Computed values

r2SCAN+rVV10 gives the band of the scissor of CH2 bonded to C and Ru (mixed with the C-C stretch of CH2 bonded to C and Ru; 2 modes per cell) at the reacting site after the step Ru(dmbd)(CO)3 → Ru(dmbd)(CO)2* + CO* (dmbd = 2,3-dimethylbutadiene) on Mo(110) with no preadsorbed species (1.1 nm² per periodic cell) (remark: not checked against measurements; the product may have lower forms) an out-of-plane IR intensity per cell of 0.0 km/mol. PBEsol ΔSCF on r2SCAN+rVV10 geometries predicts that a Cl atom (in AlCl2; bonded to Al) of the adsorbed product of the step O-H* + AlCl3 → O-AlCl2* + HCl on hydroxylated (111) surface of bixbyite-type In2O3 with a bridging OH coverage of 3.4 nm⁻² (surface coverage 0.56 nm⁻²) (remark: its lab check passed, but had no case like this; the product may have lower forms) has a BE(Cl 2p3/2) relative to E_vac of the surface prior to adsorption (single-line experimental calibration) of 203.25 eV. HSE06 ΔSCF on r2SCAN geometries gives the nearest metal to an H on metal at an O vacancy holding two H (charge +2) in amorphous InGaZnO_x (In/Ga/Zn molar ratio 1/4/1) (remark: not checked against measurements; a learned potential made the glass; without the cell's charged background, about 0.2 eV higher per unit of positive charge; some sites include a lasting rearrangement of the glass) an avg. ΔBE(Ga 2p) (7 Ga sites, vs. mean Ga BE of the defect-free film) of 0.10 eV, a min. ΔBE(Ga 2p) (7 Ga sites, vs. mean Ga BE of the defect-free film) of -0.34 eV and a highest gallium 2p binding-energy shift among the 7 sites occupied by gallium, with that element's mean in the defect-free film taken as zero of 0.49 eV. PBEsol ΔSCF on r2SCAN+rVV10 geometries gives a surface As atom (bonded to 3 Ga, and to Si of the adsorbate; 0.4 Å below the adsorbate-free surface's top heavy atom) beside reacted SiHCl3 (split into Cl2HSi (on As) and Cl (on Ga)) on bare GaAs (110) substrate (surface coverage 0.74 nm⁻²) (remark: its lab check passed, but had no case like this; other products may be lower) an As 3d5/2 BE shift from the substrate signal of 0.46 eV. DFT-HSE06 gives a beryllium-on-tantalum substitution in LiNbO3-type TaLiO3 (atoms exchanged with reservoirs of the pure elements) (remark: a hybrid suits this metal reservoir poorly; not checked against measurements) a formation energy ΔEf with the Fermi level at the center of the bandgap of 6.45 eV, a ground-state defect charge for EF − EV = Eg/2 of -3 e and an energy of formation for net charge -3 with the electron chemical potential at the VBM of 14.59 eV. DD-r2SCAN predicts that the complex formed by a zinc-on-aluminum substitution and a fluorine-on-oxygen substitution in corundum (Al2O3) (most stable geometry for each charge state) (remark: not checked against measurements) has a P_min (q = 0), lowest principal value of the elastic dipole tensor Pij (P > 0 for expansion) of 7.3 eV, a second-largest principal component of the elastic dipole tensor for charge state 0 (positive if the defect expands the lattice) of 10.3 eV and a largest eigenvalue of the defect force-dipole tensor at charge 0 (positive when the defect expands the lattice) of 12.0 eV. optB86b-vdW on r2SCAN geometries gives vacancy-mediated migration of lithium in cubic TiRu (space group Pm-3m) (on the Ti sublattice, in a pair with one Ti vacancy) (remark: not checked against measurements; an upper bound; activation energies built on it missed their lab check) an Em (3D) of 2.61 eV and a maximum saddle-point energy of the dopant-moving jumps, with the lowest dopant–vacancy pair as zero of 1.51 eV. G0W0@ωB97X-D3(BJ)//ωB97X-D3(BJ) gives gaseous W(C2H4)(CO)5 (name: pentacarbonyl(ethylene)tungsten) (remark: not checked against measurements) an ionization energy of occupied level 13, counted from the highest, degenerate levels grouped of 16.6 eV, an ionization energy of occupied level 14, counted from the highest, degenerate levels grouped of 18.7 eV, an ionization energy of occupied level 15, counted from the highest, degenerate levels grouped of 19.2 eV, an ionization energy of occupied level 16, counted from the highest, degenerate levels grouped of 20.0 eV, an ionization energy of occupied level 17, counted from the highest, degenerate levels grouped of 24.7 eV and an ionization energy of occupied level 18, counted from the highest, degenerate levels grouped of 34.5 eV. r2SCAN on r2SCAN+rVV10 geometries gives a C atom (in C6H14NSi; bonded to H, N and 2 C; one of 2 alike) of reacted SiH3(NiPr2) (split into C6H14NSi (on Ta) and 3 × H (on Ta)) on bare (110)-oriented tantalum surface (surface coverage 0.81 nm⁻²) (remark: other products may be lower) an initial-state Bader charge of C (no core hole) of 0.40 e. PBEsol ΔSCF on r2SCAN+rVV10 geometries predicts that a Cl atom (in ClH2Si; bonded to Si) of reacted SiH2Cl2 (split into ClH2Si (on O) and Cl (on Zn)) on hydroxylated wurtzite ZnO(0001), with 5.6 bridging OH per nm² (coverage 0.92 per nm²) (remark: not checked against measurements; the slab has an unscreened polarization field; other products may be lower) has a Cl 2p3/2 binding energy shift relative to Cl bonded to Si in gas-phase SiH2Cl2 of -3.33 eV. DFT-HSE06 predicts that a tungsten-on-zinc substitution in cubic ordered Mg0.25Zn0.75Se (space group P-43m) (ordered alloy) has a nearest-neighbor W-Se distance (charge state +2) of 2.43 angstrom, a distance of the W atom from the lattice site, charge +2 of 0.01 angstrom, a nearest-neighbor W-Se distance (charge state +1) of 2.50 angstrom, a distance of the W atom from the lattice site, charge +1 of 0.02 angstrom, a nearest-neighbor W-Se distance (charge state 0) of 2.55 angstrom and a distance of the W atom from the lattice site, charge 0 of 0.01 angstrom. r2SCAN+rVV10 gives an F atom (in F4W; bonded to W, and to Ti of the surface; one of 4 alike) of the adsorbed product of the step WF5* → WF4* + F* (earlier: WF6 dissociates at its bond to F) on bare TiN (100) substrate (surface coverage 0.86 nm⁻²) (remark: the product may have lower forms) a F-W bond distance of 2.06 angstrom, a d(F–Ti_surf) of 2.06 angstrom and a height h above the top non-H atom of the adsorbate-free slab of 2.0 angstrom. transition-state theory on r2SCAN+rVV10 gives the reaction Mg-O + NH3 → Mg-NH2 + H-O of one molecule with one Mg-O bond in amorphous CaMgSi2O6 (at one 1.97 Å bond picked for a low product, with the attacked Mg bonded to 4 O, and the leaving O to 1 Si and 2 Mg at angles of 112° and 125° to the bond) (remark: not checked against measurements; a learned potential made the glass; other bonds change too; may be several orders of magnitude too high; the search is unsure in glasses with a metal; the attacked bond doesn't fully break; no tunnelling or back reaction) a base-10 logarithm of the per-bond reaction rate in s⁻¹ under equilibrium with the gas phase (p = 1 bar, T = 25 °C) of -13.1. rev-vdW-DF2 gives B absorbed interstitially just under the (110) surface of W (1.8 B atoms/nm², lowest-energy site 2.15–4.3 Å below the surface) a max. host atom displacement of 0.53 angstrom and a deformation energy E_def of the host lattice of 2.12 eV. PBEsol ΔSCF on r2SCAN+rVV10 geometries predicts that an O atom (bonded to H and C, and to Hf of the surface; donating an H bond to F) of intact adsorbed MeOH on amorphous HfO2 with 6.7 F atoms/nm² (surface coverage 0.84 nm⁻²) (remark: not checked against measurements; one small patch, and a learned potential made the glass; the surface is metastable, as it has a lower form; a bond of the surface opens) has a ΔBE(O 1s) vs. O bonded to H and C in MeOH(g) of 0.35 eV. rev-vdW-DF2//r2SCAN+rVV10 predicts that CF2 on Ge(111) whose top Ge atoms each carry one Cl (molecularly adsorbed at 0.80 per nm²) (remark: not checked against measurements; at best metastable, as a reacted form is lower in r2SCAN+rVV10) has an Ead (negative values indicate attraction to the surface) of -0.12 eV. r2SCAN+rVV10//rev-vdW-DF2 gives (CH3)3CNH2 on the (111) face of rhodium precovered by N,N′-dimethylacetamidinate at 2.5 per nm² (1.57 nm² cell, Me-amd: N,N'-dimethylacetamidinate) (remark: the same calculation in rev-vdW-DF2 missed its lab check on clean surfaces; the slab's lower magnetic state isn't used) an adsorption energy, with more negative values meaning stronger binding of -1.35 eV. ωB97M-V/SMD//B3LYP-D4 gives the aqueous-phase reaction of HF2⁻ with SiH(SiH3)2-SiH3 (Si cluster model) that breaks the Si-Si bond (with 4 extra explicit water molecules and 1 M etchant, via an associative route) (remark: this method missed its lab check) an electronic energy of the reactant complex relative to the isolated reactants of -23.8 kJ/mol, an electronic energy change from the isolated reactants to the first TS (silicon–fluorine bond formation and 2 hydrogen transfers) of 20.5 kJ/mol, an electronic energy of the intermediate (IM, adduct) relative to the separated-reactant asymptote of 13.5 kJ/mol, a ΔE_TS2 vs. isolated reactants, Si-Si scission + 2 H transfers of 75.3 kJ/mol and an Eel(product complex) − Eel(separated reactants) of -99.8 kJ/mol. r2SCAN+rVV10 on rescaled r2SCAN geometries gives the phosphorus interstitial in orthorhombic ZrSi2 (space group Cmcm) (minimum-energy configuration, P uptake from P2 gas) (remark: not checked against measurements) a solution energy E_sol excluding zero-point energy of 1.85 eV and a ZPE-corrected solution energy (ZPE from r2SCAN) of 1.88 eV. HISS gives a fluorine-on-oxygen substitution in hexagonal La2O3 (space group P-3m1) (O site type: 6 × La at mean 2.73 Å, spin polarization 1 μB at q = 0 and 0 μB at q = -1, metastable minimum used for q = -1) (remark: the host also self-traps holes; such values missed their lab check) a vertical optical emission energy, defect to valence band, charge -1 before capture of 4.97 eV. DD-r2SCAN + one-dimensional multiphonon theory with HSE06 coupling predicts that the complex formed by a nitrogen-site vacancy and a carbon-on-nitrogen substitution in β-Si3N4 (N sites with 3 Si ligands, mean bond length 1.73 Å, and 3 Si ligands, mean bond length 1.74 Å, net spin moment 0 μB when the charge is +2 and 1 μB when it is +1, metastable geometry at charge +1) (remark: one charge is never the lowest (negative U); such values missed their lab check badly, and real capture can be far faster) has a hole capture cross section by direct multiphonon emission at 300 K for the defect in charge state +1 of 4.1e-18 cm². DFT-HSE06 predicts that the iron interstitial in ordered Hf0.5Zr0.5O2 (space group P21) (ordered alloy) has a nearest-neighbor Fe-O distance (charge state +5) of 1.79 angstrom, a nearest-neighbor Fe-O distance (charge state +4) of 1.81 angstrom, a nearest-neighbor Fe-O distance (charge state +3) of 1.83 angstrom, a nearest-neighbor Fe-O distance (charge state +2) of 1.87 angstrom, a nearest-neighbor Fe-O distance (charge state +1) of 1.92 angstrom and a nearest-neighbor Fe-O distance (charge state 0) of 1.90 angstrom. ωB97X-D3(BJ) gives the transition state of the gas-phase reaction Mo(N(CH3)2)4 + Si(OH)(NH2)3 → Mo(OSi(NH2)3)(N(CH3)2)3 + HN(CH3)2 (singlet path; second reactant: a molecular model of a silanol on nitride; surface modeled: silicon nitride) a r_Mo–N (breaking bond) of 2.08 angstrom, a Mayer bond order of the breaking Mo–N bond of 0.72, a r_H–O (breaking bond) of 1.17 angstrom, a Mayer bond order of the breaking H–O bond of 0.53, a Mo···O separation in the nascent bond of 2.40 angstrom and a Mayer bond index for the forming Mo-O bond of 0.29. RPBE on rescaled r2SCAN geometries gives one Cl atom captured by the Ta monovacancy in hexagonal TaSi2 (space group P6222) (Cl coordination: 5 Si + 1 Ta, vacancy E_f included, Cl ref.: HCl with H2 evolved, Ta ref.: pure element) (remark: not checked against measurements) a solution energy E_sol excluding zero-point energy of 6.66 eV and a ZPE-corrected solution energy (ZPE from r2SCAN) of 6.66 eV. B3LYP-D4/C-PCM predicts that the third transition state in the aqueous cleavage of the Si-Sn bond of SiH2(OH)-SnH3 (a cluster model of SiGeSn) by HF2⁻ (3 further explicit waters, etchant at 1 mol/L, associative path; at this point: Si-F forms and H transfer) has a Si(central)–Sn(leaving) bond length of 4.945 angstrom, an absolute value of the imaginary frequency of 197 1/cm, an interatomic distance r(Si-F) for the developing bond of 2.222 angstrom and a ∠(forming bond, bond to LG) of 85 °. r2SCAN+rVV10 on r2SCAN geometries gives brittle cleavage parallel to the (111) crystallographic plane of cubic CdS (space group F-43m) (cleavage between adjacent Cd and S planes spaced 2.54 Å apart) (remark: not checked against measurements; may depend on the slab's thickness) a work of cleavage into two relaxed (1×1) surfaces of 2.52 J/m2 and an ideal work of separation W_sep to create two unrelaxed surfaces of 2.63 J/m2. rev-vdW-DF2 on r2SCAN+rVV10 geometries predicts that the reaction Ta-N + NH3 → Ta-NH2 + H-N of one molecule with one Ta-N bond in vitreous Ta3N5 (at one representative 2.04 Å Ta–N bond, attacked Ta coordinated by 6 N, leaving N by 4 Ta at 99°, 112° and 127° to that bond) (remark: barely checked against measurements; a learned potential made the glass; other bonds change too; probably about 0.2 eV too low, to judge by coupled cluster on molecules; the search is unsure in glasses with a metal; the attacked bond doesn't fully break) has a transition-state energy relative to the gas-phase molecule and pristine glass of 2.64 eV. RPBE on rescaled r2SCAN geometries gives a free-standing 0.42 nm thick (11-20) film of Pd2Al3 (space group P-3m1) (2 atomic layers) (remark: this method missed its lab check on elements' work functions) a work function of 4.49 eV. DFT-HSE06 gives Ti on Zn's site in zinc-blende ZnS (space group F-43m) (in its lowest form at each charge) (remark: not checked against measurements) a (+2/+1) charge transition level above the VBM at -1.5% hydrostatic volume change of 0.624 eV, a (+2/+1) charge transition level above the VBM at +1.5% hydrostatic volume change of 0.696 eV, a (+2/+1) transition level above the valence band maximum under -2% biaxial (001) in-plane strain, for the lowest-energy orientation of 0.542 eV, a (+2/+1) transition level above the valence band maximum under +2% biaxial (001) in-plane strain, for the lowest-energy orientation of 0.593 eV, an ε(+2/+1) − E_VBM for the lowest-energy orientation under [110] uniaxial stress at -1% strain of 0.602 eV and an ε(+2/+1) − E_VBM for the lowest-energy orientation under [110] uniaxial stress at +1% strain of 0.642 eV. RPBE//r2SCAN+rVV10 predicts that the removal of one surface atom as NO(g) on initially bare ZrN(100), after replacing 1.2 N per nm² by 2 O each (0.84 nm² slab cell) (remark: not checked against measurements; an upper bound) has a removal energy at the easiest site found, with any ligands taken from the surface of 7.21 eV. LAK on r2SCAN geometries predicts that an O atom (bonded to 2 Ga and 1 Zn at 1.83 to 2.11 Å) in amorphous gallium-zinc oxide (2:1 Ga:Zn) (pristine structure from quench run 7) (remark: such values missed their lab check; a learned potential made the glass) has a ¹⁷O QCC (C_Q) of -5.21 MHz. DFT-PBEsol gives substitutional In on Cu sites at the (112)[1-10] symmetric tilt grain boundary of θ-phase CuAl2 (areal solute density 1/0.83 nm⁻²) (remark: not checked against measurements) an energy change on moving the solute from a substitutional site in bulk CuAl2 to the most stable segregation site of -0.50 eV.